Computed values

When Hg on Hf's site in monoclinic HfO2 (P21/c) (charge -1, spin 1/2, about C1 symmetry, nucleus: Hf with 7 O at 2.05 to 2.26 Å, 2.08 Å from the atom with the most spin) is calculated with DD-PBE0 on HSE06 geometries (remark: the isotropic part lacks core polarization), the Hf-177 isotropic HFCC is -15.0 MHz and the ¹⁷⁷Hf anisotropic hyperfine parameter b (A∥ = a + 2b) is 1.25 MHz.